Calculated properties

We ran HSE06 hybrid DFT on the Au-Ag-Ga compound Au2AgGa (space group P4/mmm) and found that its density of states within about 0.2 eV of the Fermi level is 0.282 states/eV per atom and its mean Fermi velocity is 12.14 10⁵ m/s.

We ran r²SCAN+SOC on the Ti-Cu-Al compound Ti4CuAl3 (space group P3m1) and found that its density of states within about 0.2 eV of the Fermi level is 0.813 states/eV per atom.

When Ti6Al2C (titanium aluminum carbide) (space group P-62m) is calculated with HSE12s, the density of states within about 0.2 eV of the Fermi level is 0.435 states/eV per atom.

When the Ta-Mo-W compound TaMoW2 (space group P2/m) is calculated with SG4, the density of states within about 0.2 eV of the Fermi level is 0.373 states/eV per atom and the mean Fermi velocity is 7.551 10⁵ m/s.